Computed values

According to PBEsol ΔSCF on r²SCAN+rVV10 geometries, a surface W atom (bonded to 10 W, and to Cl and W of the adsorbate; 0.1 Å above the adsorbate-free surface's top heavy atom) beside reacted WOCl4 (split into ClOW (on W) and 3 × Cl (on W)) on clean W(110) (θ = 0.88 nm⁻²) (remark: its lab check passed, but had no case like this; other products may be lower) has a core-level W 4f7/2 binding energy (from the Fermi level, calibrated to one measured line) of 31.43 eV and a core-level W 4f7/2 binding-energy shift (relative to the substrate's own line) of 0.04 eV.